First-principles data

When AlAgAu$_{5}$ [P4/mmm, no. 123] is calculated with DFT-r2SCAN, the formation energy is -0.2 eV per atom.

When Nb5Si [Cmmm] is calculated with BEEF-vdW, the volume is 17 Å³ per atom.

We ran DFT-PBEsol on Sc3Se2O2 [C2/m] (remark: without LO-TO splitting) and found that its highest zone-center phonon frequency is 412 cm⁻¹.

When GaIn$_{3}$PAs$_{3}$ [Amm2, no. 38] is calculated with DFT-r2SCAN, the lowest optical phonon at the zone centre (negative if imaginary) is 43.47 cm⁻¹.

When SrPdZn [P-6m2] is calculated with DFT-HSE06, the elastic constant C13 is 31.76 GPa, the elastic constant C33 is 51.27 GPa, the elastic constant C44 is 22.39 GPa, the Poisson's ratio (Hill average) is 0.328, the longitudinal speed of sound in a polycrystal is 3.536 km/s and the transverse speed of sound in a polycrystal is 1.790 km/s.

When SnCuAg [P$\bar{6}$m2, no. 187] is calculated with DFT-HSE06, the formation energy is 0.1 eV per atom.

We ran DFT-r2SCAN on In3P2As [C222] and found that its volume is 27 Å³ per atom.

We ran rVV10 on Mo$_{2}$WO$_{8}$ [P$\bar{3}$m1, no. 164] and found that its density of states within about 0.4 eV of the Fermi level is 0.294 states/eV per atom.